DFT results

| Formula | System | Functional | Remark | M_frag (atomic spheres) at 310.56 fs [Bohr magnetons] | M_frag (atomic spheres) at 391.56 fs [Bohr magnetons] |
|---|---|---|---|---|---|
| reconstruction of clean monoclinic HfO2(001) in which 2 F were then put in place of O at 8.5 per nm² | recoil ejection of HfF from the surface, single trajectory, 6.349 eV kick to the whole HfF group along the outward normal (1 Hf-O and 5 Hf-F surface bonds, Hf 1.57 Å below the topmost atom), 1.06 nm² cell at 0 K, fragment taken as the kicked atoms with the ligands they carried, less any lost on the way | r²SCAN molecular dynamics | may be off, as the trajectory didn't conserve energy well | 0.00 | 0.00 |